Simulation summary

Formula & Space group & Method & Result \\
\hline
CoPt3 & P-6m2 & r2SCAN & electrons per atom (filled shells, Co 3d) 7.6; band centre from the Fermi level (filled shells, Co 3d) -3.07 eV; electrons per atom (filled shells, Pt 5d) 9.0; band centre from the Fermi level (filled shells, Pt 5d) -3.56 eV \\
Ti2Co2RhIrAl2 & P-4m2 & r2SCAN & calculated band gap with spin-orbit coupling 0.00 eV \\